Computed values

Formula & Symmetry & Theory & Result \\
\hline
CaPd(CO3)2 & R-3 & r²SCAN & mean Bader basin volume (Ca) 11.9 Å³; mean Bader basin volume (Pd) 14.7 Å³; mean Bader basin volume (C) 3.1 Å³; mean Bader basin volume (O) 13.6 Å³ \\
Na2ZrSe3 & C2/m & r²SCAN & electron density of states mass 0.92 m_e; effective density of conduction states at 300 K 2.2e+19 per cm³; distance to the next conduction band 0.15 eV; hole mass 0.76 m_e; hole density of states mass 1.2 m_e; effective density of valence states at 300 K 3.1e+19 per cm³ \\
Au$_{5}$Al$_{2}$ & C2/c & r²SCAN & energy of formation -0.27 eV per atom \\
Na$_{3}$TlAs$_{2}$ & Ibam & r2SCAN+rVV10 & nearest neighbours (Tl–As) 2.51 Å; nearest neighbours (Na–As) 2.96 Å \\